First-principles data

WFe2Ir [P4/mmm] was studied in r2SCAN, where its colour CIELAB (L*) equals 84, its colour CIELAB (a*) equals -1, its colour CIELAB (b*) equals 4 and its colour CIELAB (C*) equals 4. Sc4MoAl3 [I4/mmm] was studied in r2SCAN, where its interband ε2 (3 eV) equals 24 and its interband ε2 (5 eV) equals 8.3. Within r2SCAN, La3YSn2 [Ibam] is found to have a states at the Fermi level per eV per atom of its element (La 5d) of 0.76, a states at the Fermi level per eV per atom of its element (La 4f) of 0.079, a states at the Fermi level per eV per atom of its element (Y 4d) of 0.98, a states at the Fermi level per eV per atom of its element (Sn 5s) of 0.011 and a states at the Fermi level per eV per atom of its element (Sn 5p) of 0.18. Within r2SCAN, V3PN [Cmcm] is found to have a bulk modulus of 248 GPa.